Calculated properties

Calculations on the band of the antisymmetric Hf-O stretch of OH bonded to Hf (one mode per cell) at the reacting site before the step Hf-O-H* + Hf(NMe2)4 → Hf-O-Hf(NMe2)3* + HNMe2 (earlier: HfCl4 binds at O-H and loses Cl as HCl, then H2O replaces the grafted group's Cl with OH, releasing HCl (three times)) on α-cristobalite SiO2(101) with 4.9 single silanols per nm² (1.6 nm² cell) with r2SCAN+rVV10 (remark: such values missed their lab check in r2SCAN+rVV10; less sure, as it couples to atoms that were held) yield an ω_harm of 552 1/cm and a harmonic frequency with H replaced by D of 535 1/cm.